Computed values

According to r2SCAN meta-GGA, the O-B pair (O_As–B_Ga) in gallium(III) arsenide (charge +1) has a q_Bader(As) averaged over 2 atoms 4.2 Å from the defect center of -0.65 e, a q_Bader(Ga) averaged over 2 atoms 4.2 Å from the defect center of 0.67 e, a net Bader charge of one arsenic atom located 4.4 Å from the centre of the defect of -0.66 e, a net Bader charge of one arsenic atom located 4.6 Å from the centre of the defect of -0.65 e and a q_Bader(As) averaged over 2 atoms 5.0 Å from the defect center of -0.66 e.
At the r2SCAN meta-GGA level, substitutional As on the O site in zinc(II) oxide (charge -1, atom: As with 4 Zn at 2.28 to 2.29 Å, part of the defect) shows a QTAIM atomic charge of As in the ground state of -0.87 e.
According to r2SCAN meta-GGA, an As-on-In antisite defect in CuAu-type InGaAs2 (In and Ga in alternate (001) planes (the real alloy is mostly random), charge +2, atom: As with 4 As at 2.50 Å, part of the defect) has a QTAIM atomic charge of As in the ground state of 0.07 e.